Relaxed structures from a DFT study of a free-standing (101) film of 5 cation layers cut from tetragonal (P42/nmc) ZrO2; indexed on a 3.6 × 3.6 × 5.2 Å cell, with 3 HCl taken up on each face per 45 Å² cell

They can include metastable forms, forms that only their symmetry keeps from distorting, and reference structures, such as a clean host or a free molecule. Many lattices were held, and may come from another functional. Learned potentials proposed many of the starting structures, and made any amorphous part.

A film (6 Cl, 6 H, 40 O and 20 Zr atoms), relaxed in r2SCAN+rVV10:
72
Lattice="7.1895 0 0 3.5947 6.3247 0 0 0 31.5" pbc="T T F"
H 5.063 1.12 7.01
Cl 1.384 1.786 7.077
Cl 3.868 4.229 7.092
H 4.988 2.659 7.343
O 5.4 1.789 7.62
H 7.126 0.058 7.936
Cl 7.109 5.916 8.014
O 7.056 0.085 8.908
Zr 1.774 1.417 9.444
O 9.005 3.601 9.365
O 5.483 3.523 9.514
Zr 3.66 4.384 9.689
Zr 5.489 1.406 9.831
Zr 7.254 4.384 9.988
O 3.572 2.006 10.141
O 7.321 2.134 10.475
O 5.503 5.914 10.586
O 8.779 5.864 10.687
O 3.593 4.323 11.751
O 7.152 4.339 11.997
O 5.4 1.711 12.111
O 1.861 1.617 12.346
Zr 5.43 5.729 12.66
Zr 8.987 5.669 12.744
Zr 7.247 2.419 12.822
Zr 3.628 2.525 12.843
O 7.184 0.179 13.276
O 3.644 0.194 13.384
O 9.042 3.823 13.673
O 5.293 3.859 13.686
O 7.183 2.335 14.847
O 3.59 2.345 14.888
O 5.395 5.989 15.193
O 9.023 5.96 15.17
Zr 5.398 3.696 15.719
Zr 9.014 3.685 15.732
Zr 3.621 0.458 15.769
Zr 7.203 0.475 15.826
O 7.211 4.505 16.307
O 3.605 4.503 16.376
O 5.412 1.812 16.638
O 1.768 1.823 16.673
O 3.642 0.309 17.823
O 7.133 0.318 17.862
O 5.435 3.961 18.159
O 8.976 3.987 18.21
Zr 1.808 1.731 18.701
Zr 5.413 1.665 18.67
Zr 3.63 4.747 18.827
Zr 7.191 4.805 18.814
O 3.624 2.519 19.191
O 7.187 2.482 19.382
O 5.391 6.135 19.549
O 8.956 6.175 19.733
O 3.676 4.568 20.894
O 7.076 4.628 20.905
O 1.869 2.047 21.11
O 5.369 2.199 21.373
Zr 5.416 6.121 21.546
Zr 7.262 2.753 21.847
Zr 8.991 6.062 21.759
O 7.211 0.602 21.996
O 3.588 0.584 22.141
Zr 3.57 2.767 22.056
O 8.977 4.119 22.706
Cl 5.255 4.598 23.488
H 8.917 4.155 23.675
O 5.442 0.068 24.041
H 4.67 0.595 24.346
H 6.21 0.617 24.317
Cl 7.316 2.363 24.324
Cl 3.414 2.288 24.49

A film (6 Cl, 6 H, 40 O and 20 Zr atoms), relaxed in r2SCAN+rVV10:
72
Lattice="7.1895 0 0 3.5947 6.3247 0 0 0 31.5" pbc="T T F"
H 1.446 1.116 6.995
Cl 4.965 1.784 7.05
Cl 7.453 4.228 7.071
H 8.566 2.657 7.325
O 1.786 1.786 7.603
H 3.518 0.062 7.912
Cl 3.494 5.912 7.991
O 3.45 0.086 8.885
O 5.398 3.597 9.337
Zr 5.357 1.414 9.417
O 9.062 3.523 9.499
Zr 7.238 4.387 9.668
Zr 1.882 1.405 9.815
Zr 3.648 4.38 9.966
O 7.151 2 10.127
O 3.717 2.134 10.452
O 9.085 5.916 10.568
O 5.181 5.856 10.661
O 7.172 4.319 11.73
O 3.555 4.339 11.974
O 1.793 1.706 12.082
O 5.44 1.615 12.34
Zr 9.012 5.731 12.642
Zr 5.382 5.658 12.721
Zr 3.632 2.419 12.804
Zr 7.21 2.521 12.816
O 3.571 0.175 13.254
O 7.232 0.191 13.363
O 8.89 3.847 13.647
O 5.443 3.825 13.666
O 3.564 2.331 14.826
O 7.21 2.343 14.863
O 8.977 5.977 15.131
O 5.413 5.965 15.18
Zr 7.183 0.458 15.736
Zr 5.404 3.692 15.737
Zr 8.976 3.68 15.673
Zr 3.61 0.469 15.806
O 3.581 4.505 16.289
O 7.204 4.499 16.35
O 5.37 1.808 16.611
O 1.83 1.817 16.656
O 3.686 0.308 17.838
O 7.133 0.315 17.8
O 5.355 3.964 18.113
O 9.017 3.976 18.226
Zr 5.382 1.63 18.651
Zr 1.787 1.74 18.682
Zr 7.165 4.738 18.829
Zr 3.609 4.821 18.768
O 7.153 2.523 19.131
O 3.623 2.456 19.405
O 5.42 6.144 19.512
O 9.018 6.161 19.746
O 3.782 4.638 20.835
O 7.052 4.53 20.889
O 1.7 2.063 21.044
O 5.45 2.134 21.395
Zr 5.38 6.076 21.516
Zr 3.53 2.762 21.705
Zr 9.008 6.131 21.804
O 3.551 0.612 21.92
Zr 7.244 2.759 22.08
O 7.247 0.583 22.177
O 9.104 4.108 22.611
Cl 5.443 4.454 23.446
H 9.096 4.242 23.578
O 3.411 2.362 23.905
H 3.959 1.588 24.212
H 2.513 2.264 24.301
Cl 5.159 0.031 24.386
Cl 7.675 2.39 24.505
